α-quartz SiO₂ (No. 154), defect pair of interstitial H and a Zr atom occupying a Si lattice site, net charge -1 e by DFT (r2SCAN) => Bader charge of one O atom 3.7 Å from the defect center -1.62 e, Bader charge of one Si atom 3.9 Å from the defect center 3.22 e, Bader charge of one Si atom 4.2 Å from the defect center 3.22 e